compound	system	method	remark	screening function φ(2.2 Å)	screening function φ(2.4 Å)	screening function φ(2.6 Å)
two-atom system of uncharged Fe and Cd in free space	lowest electronic state found, interaction energy divided by the bare nuclear Coulomb repulsion	scalar-relativistic r²SCAN	not checked against measurements	2.84e-05	-2.67e-05	-4.7e-05